Simulation summary

According to Stillinger-Weber (force field), monoclinic CdHgZn2Te4 [Cm] (uniaxial strain ε = -1% along [100]) has a V/N of 30.9 A^3/atom.
According to SevenNet-l3i5 (machine-learned potential), cubic Ca6Si2O [Fm-3m] has a V/N of 24.3 A^3/atom.
At the PET-MAD-S 1.6+D3(BJ) (machine-learned potential) level, rhombohedral MgSe [R3m] (uniaxial strain ε = +0.8% along [1-100]) shows a V/N of 26.0 A^3/atom.
At the HSE06 hybrid DFT level, tetragonal Sc2GaAlN4 [P4/mmm] (+2.4% equibiaxial strain in (001)) shows a V/N of 10.6 A^3/atom.
At the r2SCAN+SOC level, monoclinic BaZnCd [C2/m] shows a V/N of 28.6 A^3/atom.
At the HSE06 hybrid DFT level, orthorhombic BaCaSnO4 [Cmcm] shows a V/N of 15.0 A^3/atom.
At the HSE06 hybrid DFT level, monoclinic Zr3TaSi4 [Pm] shows a V/N of 16.8 A^3/atom.
According to SG4, rhombohedral LaNiGe2 [R-3m] has a V/N of 18.9 A^3/atom.
At the DFT-LDA level, monoclinic Hg2SnGeAs2P2 [C2] shows a V/N of 24.3 A^3/atom.
At the TM level, SnB2TiS6 [R-3] (+1% biaxial strain in the (0001) plane) shows a V/N of 19.9 A^3/atom.
According to r2SCAN+D3(BJ), CdHg4SeTe4 [R3m] has a V/N of 33.6 A^3/atom.
At the r2SCAN meta-GGA level, tetragonal CsRbHfCl4Br2 [I-4m2] shows a V/N of 32.5 A^3/atom.
At the DFT (PBEsol) level, SnPbGe2 [Pmc21] (-1.6% biaxial strain in the (001) plane) shows a V/N of 29.3 A^3/atom.
At the r2SCAN meta-GGA level, orthorhombic Y2Rh2In [Immm] shows a V/N of 21.3 A^3/atom.
At the HSE06 hybrid DFT level, hexagonal Sc2ZrO [P63/mmc] shows a V/N of 17.4 A^3/atom.
According to SCAN, hexagonal TaGe [P-6m2] has a V/N of 16.4 A^3/atom.